[GGA-PBEsol] wurtzite AlN alloyed with Gd at 33.3% of the cation sites, (0001) thin film under -2% biaxial strain, one quasirandom Al32Gd16N48 supercell, monodomain state (remark: the same calculation in r2SCAN+rVV10 missed its lab check): piezoelectric modulus d33,f of a laterally clamped film along the surface normal = 5.54 pm/V
[HSE06 on r²SCAN geometries] F-43m GaAs host with selenium incorporated at 3.7% of the arsenic lattice positions (8.1×10²⁰ cm⁻³), periodic dopants in the neutral charge state, lattice vectors of the r2SCAN-relaxed undoped host, spin-orbit effects omitted (remark: not checked against measurements): folding-corrected band slope dE/dk at the Fermi surface relative to the undoped band's = 0.97, unfolded spectral weight at the Fermi level = 93 %, Se-derived fraction of the band at the Fermi level EF = 4.9 %, host band weight on the substitution site before doping (at the Fermi surface) = 1.4 %
[r²SCAN] amorphous In-Zn oxide (In:Zn = 2:1), O atom (bonded to 4 In at 2.12 to 2.22 Å), defect-free, quenched sample 1 (remark: such values missed their lab check; a learned potential made the glass): ¹⁷O quadrupole coupling C_Q (eQV_zz/h) = -2.51 MHz, EFG asymmetry parameter η = 0.56
[r²SCAN+rVV10] β-Si3N4(10-10) with 4.5 NH2 and 4.5 NH per nm², etch step (*N)3Si(NH2) + HF(g) → (*N)2SiF(NH2) + *NH (HF breaking the Si-N back bond, with a neighbouring group of the surface as the proton's relay), 1.32 nm² cell: bond length d_Si–F in the product for the bond formed in the reaction = 1.63 Å, length of the new N-H bond in the product (shorter of two) = 1.01 Å, length of the new N-H bond in the product (longer of two) = 1.02 Å